Calculated properties

Mo((CH3)3CN)2(N(CH3)2)2 adsorbed on Mo(321)
functional: rev-vdW-DF2
remark: some starts fell apart, so it may be short-lived
zero-point energy change on adsorption: -0.04 eV
net Bader charge on the adsorbate: -1.62 e
work function change on adsorption (one adsorbate per 1.67 nm²): -0.98 eV
highest harmonic wavenumber of the adsorbate: 3087 cm-1